Simulation summary

Compound; Functional; Density-of-states mass of the electrons [mₑ]; Electron mass in the lightest direction [mₑ]; Electron mass in the heaviest direction [mₑ]; Electrons' distance to the next band at their edge [eV]; Density-of-states mass of the holes [mₑ]; Hole mass in the lightest direction [mₑ]
monoclinic Ga2Se3; r²SCAN+rVV10; 0.18; 0.16; 0.21; 0.51; 1.22; 0.27